Simulation summary

- tellurium(IV) oxide (#5), -3% biaxial strain in the (100) plane: r2SCAN strain-induced change in total energy 5.407 meV/atom, average in-plane stress (tensile positive) -1.797 GPa
- stannite-type CZGSe, -3.6% uniaxial strain along [100]: PBEsol strain-induced change in total energy 4.145 meV/atom, uniaxial stress (+ tensile, − compressive) -1.663 GPa